F/NH-terminated β-Si3N4(0001) (6.0 F/nm², 6.0 NH/nm²), etch step (*N)2(*NH)SiF + Cl(g) → (*N)2SiClF + *NH• (Cl• breaking the Si-N back bond (to *NH), from the Si side), lateral cell area of 1.50 nm² / r2SCAN+rVV10 (remark: this method missed its lab check on barriers; a higher saddle may lie on the way; a lower path may exist; any barrier to the etchant's arrival is left out; semilocal DFT tends to lower or remove radicals' barriers; the gas has taken charge in one state, which semilocal DFT tends to put too low; the saddle covers only a later part of the step; the saddle may be that of another motion) / activation barrier (from the adsorbed state): 4.28 eV / overall barrier (largest rise from any state to a later one): 4.28 eV
amorphous SiO2 surface with an OH density of 4.1 nm⁻², reaction O-H* + O-Cu(acac)* → (O)2Cu* + Hacac (later ligand exchange; following O-H* + Cu(acac)2 → O-Cu(acac)* + Hacac; the grafted Cu is bonded to one O and one OH of the surface), 1.45 nm² slab cell / HSE06-D3(BJ)//r2SCAN+rVV10 (remark: r2SCAN+rVV10 missed its lab check on barriers; may be largely strain; one patch of a glass that a learned potential made) / activation barrier: 0.82 eV / reverse barrier (from the adsorbed products): 0.04 eV / overall barrier (largest rise from any state to a later one, desorption included): 1.84 eV
H-terminated Ge(111) (one H per surface Ge atom), etch step (*Ge)GeH2Cl + HF(g) → *GeH + GeH2ClF(g) (HF breaking the last Ge-Ge back bond), periodic slab with a lateral area of 1.25 nm² / HSE06-D3(BJ)//r2SCAN+rVV10 with a ωB97M-V cluster correction (remark: r2SCAN+rVV10 missed its lab check on barriers) / activation barrier (from the adsorbed state): 2.12 eV / transition-state energy (relative to the separated reactants): 1.85 eV / reverse barrier (from the adsorbed products): 1.92 eV
H-terminated Si(110) (one H per surface Si atom), etch step (*Si)Si(OH)3 + H2O2(g) → *Si(OH) + Si(OH)4(g) (H2O2 breaking the last Si-Si back bond; once the site has reacted with 2 H2O), periodic slab with a lateral area of 1.25 nm² / HSE06-D3(BJ)//r2SCAN+rVV10 (remark: r2SCAN+rVV10 missed its lab check on barriers; a lower path may exist) / activation barrier (from the adsorbed state): 1.29 eV / transition-state energy (relative to the separated reactants): 0.78 eV